First-principles data

formula; space group; system; measured; functional; result
ordered Ge0.75Si0.25O2; #71; -; -; B3LYP+SOC; calculated E_g (direct) 4.709 eV
ordered AlZr0.5Ti0.5; #99; -; -; PET-OMAD-S (machine-learned potential); "stiffness matrix element C44 59.93 GPa; ν_H 0.360; aggregate compressional wave velocity V_P 5.521 km/s; shear sound speed (polycrystalline) 2.581 km/s; Debye temperature from elastic constants 332.3 K"
K2YCoO4; Pm; -; -; r²SCAN+rVV10; largest atomic spin magnetic moment 2.898 μB
RbCl2; #12; at the lattice parameters of CsCl2; -; HISS; lowest ω_opt(Γ) (< 0 if imaginary) 28.14 cm^-1
Mg2Cd2HgTe5; #44; (100)-plane biaxial strain: -0.8%; -; DFT (r2SCAN); "cell length a 4.663 Å; length of lattice vector b 22.91 Å; lattice constant c 6.439 Å; mass density 5.369 g/cc; avg. NN distance r_NN 2.800 Å; minimum first-shell coordination distance d_min of Hg 2.844 Å"
Ti3Sn; #59; -; -; hybrid DFT (HSE06); DOS within ~0.2 eV of E_F 0.783 states/eV per atom
SiSn; P-6m2; -2% biaxial strain in the (0001) plane; -; WC; "ΔE vs. the undeformed cell 10.47 meV atom⁻¹; average of the two in-plane principal stresses (tension taken as positive) -3.180 GPa"
TiTa2Nb3; #123; under uniaxial strain of -1.5% in the [110] direction; -; WC; DOS within ~0.2 eV of E_F 1.677 states/eV per atom
Si2GeC; #115; -; -; hybrid DFT (HSE06); DOS within ~0.4 eV of E_F 0.099 states/eV per atom
In3SbTe2 (IST); #164; -; -; DFT (r2SCAN); ρ × λ parallel to the c axis 18.49 10⁻¹⁶ Ω m²
Au2In2B; #71; at the lattice parameters of Ir2In2B; -; r²SCAN+SOC; DOS within ~0.2 eV of E_F 0.346 states/eV per atom
ordered WSi0.75Ge0.25; #12; -; -; DFT (r2SCAN); mean atomic volume 14.9 Å3/atom
Au2In2BiSb; #115; (001)-plane biaxial strain: +2%; -; hybrid DFT (HSE06); mean atomic volume 26.1 Å3/atom
Ti4GaO2S; #187; -; -; DFT-PBEsol; "stiffness matrix element C33 288.3 GPa; stiffness matrix element C44 119.8 GPa; ν_H 0.290; aggregate compressional wave velocity V_P 7.255 km/s; shear sound speed (polycrystalline) 3.942 km/s; Debye temperature from elastic constants 570.1 K"
In3AlAs4; R3m; -; -; PET-MAD-S 1.6 (machine-learned potential); lowest ω_opt(Γ) (< 0 if imaginary) 37.67 cm^-1
AgBaIrH6; #216; at the lattice parameters of NaBaIrH6; -; revTPSS; calculated E_g (direct) 3.405 eV
CoNiGaHg; #47; -; -; DFT-PBEsol; calculated E_gap 0.00 eV
K3Na3O2S; Cm; -; -; mTASK; electron effective mass 0.56 mₑ
LaZnAl; #74; -; -; PET-OMAD-S (machine-learned potential); mean atomic volume 20.6 Å3/atom
Cd7S2Se2Te3; #12; -; -; optB88-vdW; mean atomic volume 25.5 Å3/atom
B2AsSb; #160; (0001)-plane biaxial strain: +2.4%; -; DFT-PBEsol; mean atomic volume 16.4 Å3/atom
Bi3SbIn4O12; #6; -; -; DFT (r2SCAN); heat of formation -1.52 eV/atom
BaSr2Zn; #99; -; -; DFT (r2SCAN); "DOS within ~0.2 eV of E_F 1.040 states/eV per atom; direction-averaged Drude plasma frequency 2.922 eV; ħω_p,ab 2.816 eV; c-axis Drude plasma frequency 3.123 eV; directionally averaged resistivity–mean free path product 23.56 10⁻¹⁶ Ω m²; basal-plane ρλ 23.38 10⁻¹⁶ Ω m²"
δ′-niobium mononitride; -; under uniaxial strain of -1.5% in the [1-100] direction; -; DFT (r2SCAN); "DOS within ~0.2 eV of E_F 0.176 states/eV per atom; average v_F 4.479 10⁵ m/s; ΔE vs. the undeformed cell 4.042 meV atom⁻¹; uniaxial stress σ (positive in tension) -7.941 GPa"
Cd3Se2Te; #44; -; -; DFT (r2SCAN); mean atomic volume 30.9 Å3/atom
C2BrNO; #2; -; -; r²SCAN+D3(BJ); mean atomic volume 18.9 Å3/atom
GaBP2; #115; -; -; DFT-PBEsol; Debye temperature from elastic constants 618.6 K
As2O3; P31c; -; As2O3 (senarmontite type, Fd-3m): static permittivity = 3.3; DFT-PBEsol; total (electronic + ionic) dielectric constant 9.8
RbZnInBr6; #149; -; -; DFT (r2SCAN); calculated E_g (direct) 3.320 eV
ZnTe; P6422; -1.6% uniaxial strain along [1-100]; unstrained ZnTe (cubic, F-43m): band gap = 2.26 eV (300 K); HSEsol; calculated E_g (direct) 1.351 eV
Ba2Ag2SO3; Fmmm; -; -; hybrid DFT (HSE06); calculated E_gap 0.00 eV
MgSnSe2; #166; -; -; WC; calculated E_g (direct) 0.370 eV